compound  symmetry  system  functional  remark  result
trigonal intermetallic Mn<sub>3</sub>Co<sub>5</sub>Ni<sub>2</sub>  No. 156  -  DFT (PBEsol)  doubtful  density of states within about 0.2 eV of the Fermi energy 1.330 states/eV per atom; maximum spin magnetic moment on a single atom 1.599 Bohr magnetons
hexagonal vanadium germanide VGe<sub>2</sub>  No. 180  biaxial ε<sub>∥</sub> = -2%, (0001) plane  DFT-LDA  doubtful: the average over energy may be far from the value at the Fermi level itself, and can even change the other way  density of states within about 0.2 eV of the Fermi energy 0.646 states/eV per atom
monoclinic zirconium titanium tungsten nitride Zr<sub>2</sub>TiWN<sub>4</sub>  No. 12  -  rMS-RPBEl  -  density of states within about 0.2 eV of the Fermi energy 0.282 states/eV per atom
tetragonal iron indium sulfide FeIn<sub>2</sub>S<sub>4</sub>  No. 82  -  vdW-DF2  -  density of states within about 0.2 eV of the Fermi energy 0.525 states/eV per atom; DOS spin polarization near E<sub>F</sub> -99.99 %; maximum spin magnetic moment on a single atom 3.214 Bohr magnetons
rhombohedral intermetallic MgLa<sub>4</sub>Ag<sub>2</sub>Zn  No. 166  -  PBEsol+SOC  -  density of states within about 0.2 eV of the Fermi energy 1.186 states/eV per atom
orthorhombic intermetallic RhCu<sub>2</sub>Al<sub>4</sub>  No. 65  ε<sub>biax</sub> = +2% in the (001) plane, all other strains zero  DFT-LDA  -  density of states within about 0.2 eV of the Fermi energy 0.245 states/eV per atom
D022-Ni<sub>3</sub>Ti  -  -  BEEF-vdW  -  density of states within about 0.2 eV of the Fermi energy 0.821 states/eV per atom; avg. Fermi velocity v<sub>F</sub> 2.173 10⁵ m/s; ΔE (vs. P63/mmc phase) 55.20 meV atom⁻¹
La3LuBiSb3  Amm2  +1.5% biaxial strain in the (001) plane  r2SCAN meta-GGA  -  density of states within about 0.2 eV of the Fermi energy 0.084 states/eV per atom; strain energy per atom 4.804 meV atom⁻¹; mean biaxial stress (tension positive) 1.522 GPa
rhombohedral intermetallic Mg<sub>3</sub>Pt<sub>2</sub>In<sub>2</sub>  No. 166  -  DFT-LDA  -  density of states within about 0.2 eV of the Fermi energy 0.294 states/eV per atom
TiCoPtAl  F-43m  -  SCAN  -  density of states within about 0.2 eV of the Fermi energy 0.197 states/eV per atom; avg. Fermi velocity v<sub>F</sub> 2.771 10⁵ m/s; DOS spin polarization near E<sub>F</sub> 69.94 %; maximum spin magnetic moment on a single atom 1.705 Bohr magnetons
orthorhombic intermetallic IrCuAl<sub>2</sub>  No. 67  -  r²SCAN+rVV10  -  density of states within about 0.2 eV of the Fermi energy 0.071 states/eV per atom
tetragonal copper oxide CuO  No. 131  biaxial ε<sub>∥</sub> = +2.25%, (110) plane  r²SCAN-L  -  density of states within about 0.2 eV of the Fermi energy 0.571 states/eV per atom; avg. Fermi velocity v<sub>F</sub> 2.879 10⁵ m/s; strain energy per atom 4.636 meV atom⁻¹; mean biaxial stress (tension positive) 2.979 GPa
rhombohedral intermetallic WPtNi<sub>2</sub>Al<sub>4</sub>  No. 160  uniaxial [11-20] strain of +2.25%  r²SCAN+rVV10  -  density of states within about 0.2 eV of the Fermi energy 0.525 states/eV per atom; strain energy per atom 3.511 meV atom⁻¹; uniaxial normal stress (compression negative) 3.845 GPa
monoclinic intermetallic MgGa  No. 12  uniaxial [001] strain of +1.6%  DFT-LDA  doubtful: the cells may differ in a second way, such as a distortion that only some of them made, so their differences needn't come from the stated change  density of states within about 0.2 eV of the Fermi energy 0.384 states/eV per atom; avg. Fermi velocity v<sub>F</sub> 10.20 10⁵ m/s
orthorhombic tungsten germanide WGe<sub>2</sub>  No. 70  -  DFT-LDA  -  density of states within about 0.2 eV of the Fermi energy 0.463 states/eV per atom
hexagonal intermetallic ErZnSn  No. 194  -  HSE06 hybrid DFT  -  density of states within about 0.2 eV of the Fermi energy 0.390 states/eV per atom; DOS spin polarization near E<sub>F</sub> -7.65 %; maximum spin magnetic moment on a single atom 3.035 Bohr magnetons
L12 Co<sub>3</sub>Al  -  all spins aligned parallel  DFT (PBEsol)  -  density of states within about 0.2 eV of the Fermi energy 1.602 states/eV per atom; avg. Fermi velocity v<sub>F</sub> 1.568 10⁵ m/s; DOS spin polarization near E<sub>F</sub> -75.69 %; maximum spin magnetic moment on a single atom 1.285 Bohr magnetons
trigonal intermetallic Co<sub>2</sub>Pt<sub>7</sub>  No. 162  -  r2SCAN meta-GGA  -  density of states within about 0.2 eV of the Fermi energy 0.804 states/eV per atom; DOS spin polarization near E<sub>F</sub> -20.12 %; arithmetic mean of the Voigt and Reuss shear moduli 92.41 GPa; Young's modulus E in the Hill approximation 246.2 GPa; C<sub>11</sub> 397.9 GPa; C<sub>12</sub> 180.1 GPa
monoclinic intermetallic Ag<sub>4</sub>Au<sub>5</sub>Zn  No. 10  -  r2SCAN meta-GGA  -  density of states within about 0.2 eV of the Fermi energy 0.263 states/eV per atom
hexagonal intermetallic PdSn  No. 191  -  SCAN+rVV10  doubtful  density of states within about 0.2 eV of the Fermi energy 0.549 states/eV per atom
tetragonal intermetallic Sc<sub>3</sub>Rh<sub>2</sub>Pt  No. 123  biaxial ε<sub>∥</sub> = -1%, (001) plane  HSE06 hybrid DFT  doubtful: the k-mesh, or the interpolation on it, may be too coarse  density of states within about 0.2 eV of the Fermi energy 0.334 states/eV per atom; strain energy per atom 3.248 meV atom⁻¹; mean biaxial stress (tension positive) -3.116 GPa
A15 PtNb<sub>3</sub>  No. 223  -  DFT (PBEsol)  -  density of states within about 0.2 eV of the Fermi energy 1.265 states/eV per atom
rhombohedral barium bismuth fluoride BaBiF<sub>6</sub>  No. 166  external pressure of 8 GPa  DFT (PBEsol)  -  density of states within about 0.2 eV of the Fermi energy 0.371 states/eV per atom
trigonal TiTa<sub>2</sub>SiC<sub>4</sub>  No. 156  biaxial ε<sub>∥</sub> = +2%, (10-10) plane  vdW-DF-C09  -  density of states within about 0.2 eV of the Fermi energy 0.492 states/eV per atom